Crystal & Space group & System & measured & Theory & Length of lattice vector a [Å] & Unit-cell parameter b [Å] & Cell parameter along the c axis [Å] & Calculated density [g/cm³] & Average nearest-neighbor distance ⟨d$_{NN}$⟩ [Å] & Shortest bond length from Se to its first coordination sphere [Å] \\
\hline
indium(I) selenide & C2/m & under biaxial strain of +1.2% in the (100) plane & unstrained In2Se (phase not stated): density 6.17 g/cm³ & DFT (PBEsol) & 11.84 & 4.400 & 8.056 & 6.452 & 2.813 & 2.771 \\